Simulation summary

We ran r2SCAN+rVV10 on the (001) facet of Ba$_2$Si in Pnma, orthorhombic and found that its valence band maximum below the vacuum level is 2.07 eV.

When the (10$\bar{1}$0) facet of wurtzite AlP in P6$_3$mc, hexagonal is calculated with r2SCAN+rVV10, the valence band maximum below the vacuum level is 5.91 eV.

We ran r2SCAN+rVV10 on the (10-10) surface of ThTe2 in P63/m and found that its valence band maximum below the vacuum level is 5.76 eV.

We ran r2SCAN+rVV10 on the (110) surface of half-Heusler LiCdAs in F-43m and found that its valence band maximum below the vacuum level is 4.35 eV.

When the (111) facet of AcKTe$_2$ in Fm$\bar{3}$m, cubic is calculated with r2SCAN+rVV10, the valence band maximum below the vacuum level is 3.88 eV.

We ran r2SCAN+rVV10 on the (001) facet of BaNH in P4/nmm, tetragonal and found that its valence band maximum below the vacuum level is 2.08 eV.

We ran r2SCAN+rVV10 on the (001) facet of KSi$_3$P$_3$ in P2/m, monoclinic and found that its valence band maximum below the vacuum level is 4.22 eV.

When the (010) facet of GaInS$_3$ in Cmc2$_1$, orthorhombic is calculated with r2SCAN+rVV10, the valence band maximum below the vacuum level is 7.05 eV.

We ran DFT-r2SCAN on the (0001) facet of Al$_2$MgO$_4$ in R$\bar{3}$m, rhombohedral and found that its valence band maximum below the vacuum level is 5.65 eV.

When the (001) surface of MgTaO2N in P21/m is calculated with r2SCAN+rVV10, the valence band maximum below the vacuum level is 6.95 eV.

We ran r2SCAN+rVV10 on the (010) facet of SnZnS$_3$ in Cmc2$_1$, orthorhombic and found that its valence band maximum below the vacuum level is 6.70 eV.

We ran r2SCAN+rVV10 on the (100) surface of TaOF3 in Cmcm and found that its valence band maximum below the vacuum level is 10.03 eV.

When the (001) facet of TiNF in Pmmn, orthorhombic is calculated with r2SCAN+D4, the valence band maximum below the vacuum level is 6.57 eV.

We ran r2SCAN+rVV10 on the (100) facet of rock-salt SrO and found that its valence band maximum below the vacuum level is 3.78 eV.

When the (010) surface of RbSiN2H in Pca21 is calculated with r2SCAN+rVV10, the valence band maximum below the vacuum level is 1.21 eV.

We ran r2SCAN+rVV10 on the (010) surface of NaZn3AlS5 in Cmc21 and found that its valence band maximum below the vacuum level is 4.01 eV.

We ran r2SCAN+rVV10 on the (100) facet of RhSeF in C2/m, monoclinic and found that its valence band maximum below the vacuum level is 5.87 eV.

We ran r2SCAN+rVV10 on the (001) facet of SnZrSe$_3$ in Pnma, orthorhombic and found that its valence band maximum below the vacuum level is 5.40 eV.

When the (10-10) surface of Cs4PdPtC4 in P-3m1 is calculated with r2SCAN+rVV10, the valence band maximum below the vacuum level is 1.65 eV.

We ran DFT-r2SCAN on the (10-10) surface of BaCuSb in P63/mmc and found that its valence band maximum below the vacuum level is 3.41 eV.

We ran r2SCAN+rVV10 on the (100) facet of UCdO$_4$ in Cmmm, orthorhombic and found that its valence band maximum below the vacuum level is 7.08 eV.

We ran r2SCAN+rVV10 on the (0001) facet of ZrAg$_2$Cl$_6$ in P$\bar{3}$1m, trigonal and found that its valence band maximum below the vacuum level is 7.08 eV.

When the (001) facet of KSiHS in Pnma, orthorhombic is calculated with r2SCAN+rVV10, the valence band maximum below the vacuum level is 3.77 eV.

We ran r2SCAN+rVV10 on the (0001) facet of SnHgCl$_6$ in R$\bar{3}$, rhombohedral and found that its valence band maximum below the vacuum level is 7.97 eV.

We ran DFT-r2SCAN on the (0001) facet of WLi$_2$N$_2$ in P6$_3$/mmc, hexagonal and found that its valence band maximum below the vacuum level is 2.63 eV.

When the (01$\bar{1}$2) facet of 3R-CuYO$_2$ is calculated with DFT-r2SCAN, the valence band maximum below the vacuum level is 4.58 eV.

We ran r2SCAN+rVV10 on the (001) facet of AuPt$_2$CsS$_4$ in Cmmm, orthorhombic and found that its valence band maximum below the vacuum level is 4.33 eV.

When the (001) facet of matlockite (PbClF) is calculated with r2SCAN+rVV10, the valence band maximum below the vacuum level is 7.58 eV.

We ran r2SCAN+rVV10 on the (103) surface of Ac2O2Te in I4/mmm and found that its valence band maximum below the vacuum level is 3.65 eV.

When the (01$\bar{1}$2) facet of delafossite CoCuO$_2$ (spin-paired calculation) is calculated with DFT-r2SCAN, the valence band maximum below the vacuum level is 4.86 eV.

When the (001) surface of Sr2PdO3 in Immm is calculated with DFT-r2SCAN, the valence band maximum below the vacuum level is 2.98 eV.

When the (31$\bar{1}$) facet of CaN in C2/m, monoclinic is calculated with r2SCAN+rVV10, the valence band maximum below the vacuum level is 2.73 eV.